First-principles data

Crystal, Case, Functional, Remark, Result
polar o-HfO2 with 6.25% of the cations replaced by Ba and 3.12% of the O sites left vacant as compensation, "stress-free, one quasi-random Hf30Ba2O62 cell, single domain, axis 1 the long one and 3 along the polarization as counted from fluorite", r2SCAN, not checked against measurements, "piezoelectric constant d33 -1.8 pm/V; piezoelectric constant d31 -3.9 pm/V; piezoelectric constant d32 -3.6 pm/V; piezoelectric constant d15 -6.0 pm/V; piezoelectric constant d24 4.3 pm/V; piezoelectric constant d33,f of a clamped film (along c) -3.96 pm/V"
polar orthorhombic (Pca21) Hf0.5Zr0.5O2 with Ti on 9.38% of the cation sites, "stress-free, one quasi-random Zr15Hf14Ti3O64 cell, single domain, axis 1 the long one and 3 along the polarization as counted from fluorite", PBEsol, not checked against measurements, "piezoelectric constant d33 -3.8 pm/V; piezoelectric constant d31 -11.4 pm/V; piezoelectric constant d32 -3.2 pm/V; piezoelectric constant d15 -7.5 pm/V; piezoelectric constant d24 6.9 pm/V; piezoelectric constant d33,f of a clamped film (along c) -6.77 pm/V"
wurtzite AlN with Ca on 12.5% of the cation sites and Si on 12.5% of the cation sites, "stress-free, one quasi-random Al36Ca6Si6N48 cell, single domain", r2SCAN+rVV10, this method missed its lab check, "piezoelectric constant d33 6.2 pm/V; piezoelectric constant d31 -2.6 pm/V; piezoelectric constant d15 -3.7 pm/V; piezoelectric constant d33,f of a clamped film (along c) 4.45 pm/V"
"orthorhombic Pca2_1 ZrO2 doped with Ge on 6.25% of the cation sites, with uncompensated vacancies on 1.56% of the O sites", "stress-free, one quasi-random Zr30Ge2O63 cell, single domain, axis 1 the long one and 3 along the polarization as counted from fluorite", PBEsol, not checked against measurements, "piezoelectric constant d33 -3.4 pm/V; piezoelectric constant d31 -2.7 pm/V; piezoelectric constant d32 -3.1 pm/V; piezoelectric constant d15 -9.9 pm/V; piezoelectric constant d24 12.8 pm/V; piezoelectric constant d33,f of a clamped film (along c) -5.27 pm/V"
polar orthorhombic (Pca21) ZrO2 with Sc on 12.5% of the cation sites and compensating vacancies on 3.12% of the O sites, "stress-free, one quasi-random Zr28Sc4O62 cell, single domain, axis 1 the long one and 3 along the polarization as counted from fluorite", r2SCAN, not checked against measurements; the polar phase is strongly distorted; functionals disagree widely, "piezoelectric constant d33 0.2 pm/V; piezoelectric constant d33,f of a clamped film (along c) -0.88 pm/V"
wurtzite AlN co-doped with Zn (4.17% of cation sites) and Zr (4.17% of cation sites), "stress-free, one quasi-random Al44Zn2Zr2N48 cell, single domain", PBEsol, the same calculation in r2SCAN+rVV10 missed its lab check, "piezoelectric constant d33 7.5 pm/V; piezoelectric constant d31 -3.0 pm/V; piezoelectric constant d15 -3.4 pm/V; piezoelectric constant d33,f of a clamped film (along c) 5.36 pm/V"
wurtzite GaN co-doped with Ca (4.17% of cation sites) and Ta (2.08% of cation sites), "stress-free, one quasi-random Ga45Ca2TaN48 cell, single domain", LDA, the same calculation in r2SCAN+rVV10 missed its lab check, "piezoelectric constant d33 3.6 pm/V; piezoelectric constant d31 -1.8 pm/V; piezoelectric constant d15 -3.7 pm/V; piezoelectric constant d33,f of a clamped film (along c) 2.49 pm/V"
w-Al0.67Sc0.33N with 4.17% P on the anion sublattice, "stress-free, one quasi-random Al32Sc16P2N46 cell, single domain", HSE06, the same calculation in r2SCAN+rVV10 missed its lab check, "piezoelectric constant d33 14.7 pm/V; piezoelectric constant d31 -5.3 pm/V; piezoelectric constant d15 -2.5 pm/V; piezoelectric constant d33,f of a clamped film (along c) 9.17 pm/V"
wurtzite-structure GaN with 33.3% of its cation sites occupied by Sb, "stress-free, one quasi-random Ga32Sb16N48 cell, single domain", r2SCAN+rVV10, this method missed its lab check; functionals disagree widely, "piezoelectric constant d33 -12.1 pm/V; piezoelectric constant d33,f of a clamped film (along c) -10.82 pm/V"
polar o-HfO2 with 12.5% of the cations replaced by Tm and 3.12% of the O sites left vacant as compensation, "stress-free, one quasi-random Hf28Tm4O62 cell, single domain, axis 1 the long one and 3 along the polarization as counted from fluorite", r2SCAN+rVV10, not checked against measurements, "piezoelectric constant d33 -1.1 pm/V; piezoelectric constant d31 2.4 pm/V; piezoelectric constant d32 -3.3 pm/V; piezoelectric constant d15 4.4 pm/V; piezoelectric constant d24 8.4 pm/V; piezoelectric constant d33,f of a clamped film (along c) -1.51 pm/V"
wurtzite AlN co-doped with Mg (25% of cation sites) and Ti (25% of cation sites), "stress-free, one quasi-random Al24Mg12Ti12N48 cell, single domain", r2SCAN+rVV10, this method missed its lab check, "piezoelectric constant d33 17.4 pm/V; piezoelectric constant d31 -6.2 pm/V; piezoelectric constant d15 -2.0 pm/V; piezoelectric constant d33,f of a clamped film (along c) 9.96 pm/V"
polar o-HfO2 with 6.25% of the cations replaced by Sc and 1.56% of the O sites left vacant as compensation, "stress-free, one quasi-random Hf30Sc2O63 cell, single domain, axis 1 the long one and 3 along the polarization as counted from fluorite", r2SCAN+rVV10, not checked against measurements, "piezoelectric constant d33 -1.8 pm/V; piezoelectric constant d31 -2.2 pm/V; piezoelectric constant d32 -1.9 pm/V; piezoelectric constant d15 -2.2 pm/V; piezoelectric constant d24 6.7 pm/V; piezoelectric constant d33,f of a clamped film (along c) -3.08 pm/V"
wurtzite-structure GaN with 25% of its cation sites occupied by Sc, "stress-free, one quasi-random Ga36Sc12N48 cell, single domain", LDA, the same calculation in r2SCAN+rVV10 missed its lab check, "piezoelectric constant d33 9.5 pm/V; piezoelectric constant d31 -3.9 pm/V; piezoelectric constant d15 -3.7 pm/V; piezoelectric constant d33,f of a clamped film (along c) 5.87 pm/V"
polar o-Hf0.5Zr0.5O2 with 9.38% of the cations replaced by Cd and 4.69% of the O sites left vacant as compensation, "stress-free, one quasi-random Zr15Hf14Cd3O61 cell, single domain, axis 1 the long one and 3 along the polarization as counted from fluorite", r2SCAN, not checked against measurements; the polar phase is strongly distorted; a more distorted form of the stress-free polar phase is lower; functionals disagree widely, "piezoelectric constant d33 -2.8 pm/V; piezoelectric constant d33,f of a clamped film (along c) -3.32 pm/V"
"orthorhombic Pca2_1 HfO2 doped with Si on 3.12% of the cation sites, with uncompensated vacancies on 3.12% of the O sites", "stress-free, one quasi-random Hf31SiO62 cell, single domain, axis 1 the long one and 3 along the polarization as counted from fluorite", r2SCAN, not checked against measurements, "piezoelectric constant d33 -2.6 pm/V; piezoelectric constant d31 -3.3 pm/V; piezoelectric constant d32 -1.0 pm/V; piezoelectric constant d15 -2.9 pm/V; piezoelectric constant d24 9.6 pm/V; piezoelectric constant d33,f of a clamped film (along c) -3.81 pm/V"
wurtzite AlN co-doped with Mg (12.5% of cation sites) and Sn (12.5% of cation sites), "stress-free, one quasi-random Al36Mg6Sn6N48 cell, single domain", LDA, the same calculation in r2SCAN+rVV10 missed its lab check, "piezoelectric constant d33 7.9 pm/V; piezoelectric constant d31 -3.3 pm/V; piezoelectric constant d15 -4.1 pm/V; piezoelectric constant d33,f of a clamped film (along c) 5.64 pm/V"